First-principles data

[PBEsol+DMFT] Ta3MoO6 (R3): max. long-lived d moment (PM state) = 0.160 μB, maximum short-time (τ = 0) d-shell moment = 1.564 μB, mass enhancement factor = 1.043
[PBEsol+DMFT] Au4Pd3 (No. 139): max. long-lived d moment (PM state) = 0.036 μB, maximum short-time (τ = 0) d-shell moment = 0.645 μB, mass enhancement factor = 1.051
[PBEsol+DMFT] TaVPt6 (Cmmm), +2.4% biaxial strain in the (001) plane, other dimensions held: max. long-lived d moment (PM state) = 0.837 μB, maximum short-time (τ = 0) d-shell moment = 2.061 μB, mass enhancement factor = 1.413
[PBEsol+DMFT] BaRu2AsP (No. 107): max. long-lived d moment (PM state) = 0.059 μB, maximum short-time (τ = 0) d-shell moment = 1.449 μB, mass enhancement factor = 1.110
[PBEsol+DMFT] LaNiIn2Si (No. 44): max. long-lived d moment (PM state) = 0.045 μB, maximum short-time (τ = 0) d-shell moment = 0.972 μB, mass enhancement factor = 1.132
[PBEsol+DMFT] NbGa3 (I4/mmm), +0.8% uniaxial strain along [001]: max. long-lived d moment (PM state) = 0.089 μB, maximum short-time (τ = 0) d-shell moment = 1.713 μB, mass enhancement factor = 1.086
[PBEsol+DMFT] Mn4Al3In (I4/mmm): max. long-lived d moment (PM state) = 2.853 μB, maximum short-time (τ = 0) d-shell moment = 3.169 μB
[PBEsol+DMFT] ScRuSi (No. 189): max. long-lived d moment (PM state) = 0.076 μB, maximum short-time (τ = 0) d-shell moment = 1.446 μB, mass enhancement factor = 1.068
[PBEsol+DMFT] CoNiTe4 (P21/c): max. long-lived d moment (PM state) = 0.227 μB, maximum short-time (τ = 0) d-shell moment = 1.379 μB, mass enhancement factor = 1.363
[PBEsol+DMFT] ScNi4Sb (No. 216): max. long-lived d moment (PM state) = 0.137 μB, maximum short-time (τ = 0) d-shell moment = 1.008 μB, mass enhancement factor = 1.615
[PBEsol+DMFT] CoCuAu8 (No. 65) (remark: not the ground state): max. long-lived d moment (PM state) = 1.850 μB, maximum short-time (τ = 0) d-shell moment = 1.955 μB
[PBEsol+DMFT] V2TaWGe8 (No. 2): max. long-lived d moment (PM state) = 0.189 μB, maximum short-time (τ = 0) d-shell moment = 1.890 μB, mass enhancement factor = 1.162
[PBEsol+DMFT] ScZnCoGa (No. 216): max. long-lived d moment (PM state) = 0.487 μB, maximum short-time (τ = 0) d-shell moment = 1.446 μB, mass enhancement factor = 1.508
[PBEsol+DMFT] V2CGa (No. 166): max. long-lived d moment (PM state) = 0.160 μB, maximum short-time (τ = 0) d-shell moment = 1.802 μB, mass enhancement factor = 1.220
[PBEsol+DMFT] Nb2Al3 (No. 83): max. long-lived d moment (PM state) = 0.083 μB, maximum short-time (τ = 0) d-shell moment = 1.722 μB, mass enhancement factor = 1.094
[PBEsol+DMFT] NbNi2Si2 (I4/mmm): max. long-lived d moment (PM state) = 0.127 μB, maximum short-time (τ = 0) d-shell moment = 1.741 μB, mass enhancement factor = 1.173
[PBEsol+DMFT] NiCuN (No. 129), pressure: 12 GPa: max. long-lived d moment (PM state) = 0.128 μB, maximum short-time (τ = 0) d-shell moment = 1.138 μB, mass enhancement factor = 1.223
[PBEsol+DMFT] ZrNb2Si2C5 (No. 156): max. long-lived d moment (PM state) = 0.085 μB, maximum short-time (τ = 0) d-shell moment = 1.618 μB, mass enhancement factor = 1.045
[PBEsol+DMFT] barium nickelate (No. 221): max. long-lived d moment (PM state) = 0.143 μB, maximum short-time (τ = 0) d-shell moment = 1.250 μB, mass enhancement factor = 1.201
[PBEsol+DMFT] orthorhombic ruthenium diboride, +1.5% shear deformation between [001] and [100]: max. long-lived d moment (PM state) = 0.048 μB, maximum short-time (τ = 0) d-shell moment = 1.504 μB, mass enhancement factor = 1.075
[PBEsol+DMFT] Fe3As2 (P-3m1), on the lattice of Ru3As2: max. long-lived d moment (PM state) = 1.958 μB, maximum short-time (τ = 0) d-shell moment = 2.408 μB, mass enhancement factor = 3.790
[PBEsol+DMFT] Co2N (Pnnm): max. long-lived d moment (PM state) = 0.305 μB, maximum short-time (τ = 0) d-shell moment = 1.548 μB, mass enhancement factor = 1.658
[PBEsol+DMFT] Ba2NiSbO6 (No. 225): max. long-lived d moment (PM state) = 0.694 μB, maximum short-time (τ = 0) d-shell moment = 1.408 μB, mass enhancement factor = 2.481
[PBEsol+DMFT] YTiAu2Ge2 (P3m1): max. long-lived d moment (PM state) = 0.683 μB, maximum short-time (τ = 0) d-shell moment = 1.755 μB, mass enhancement factor = 1.498
[PBEsol+DMFT] Mg2Co3Ga (No. 166), biaxially strained by +2% in the (0001) plane: max. long-lived d moment (PM state) = 0.751 μB, maximum short-time (τ = 0) d-shell moment = 1.521 μB, mass enhancement factor = 2.466
[PBEsol+DMFT] Cs2PdTe2 (No. 71): max. long-lived d moment (PM state) = 0.000 μB, maximum short-time (τ = 0) d-shell moment = 0.704 μB
[PBEsol+DMFT] YVN2 (P63/mmc): max. long-lived d moment (PM state) = 0.065 μB, maximum short-time (τ = 0) d-shell moment = 1.713 μB
[PBEsol+DMFT] IrPt5Ni3 (No. 157): max. long-lived d moment (PM state) = 0.404 μB, maximum short-time (τ = 0) d-shell moment = 1.061 μB, mass enhancement factor = 1.543
[PBEsol+DMFT] NbGa (No. 11): max. long-lived d moment (PM state) = 0.081 μB, maximum short-time (τ = 0) d-shell moment = 1.736 μB, mass enhancement factor = 1.110
[PBEsol+DMFT] CuAgMnSnSe4 (No. 82): max. long-lived d moment (PM state) = 4.512 μB, maximum short-time (τ = 0) d-shell moment = 4.555 μB
[PBEsol+DMFT] TiSn2Se6 (No. 12), biaxially strained by -3% in the (001) plane: max. long-lived d moment (PM state) = 0.067 μB, maximum short-time (τ = 0) d-shell moment = 1.443 μB, mass enhancement factor = 1.033
[PBEsol+DMFT] YZn3Ru2 (No. 65), in the unit cell of YZn3Co2: max. long-lived d moment (PM state) = 0.095 μB, maximum short-time (τ = 0) d-shell moment = 1.435 μB, mass enhancement factor = 1.110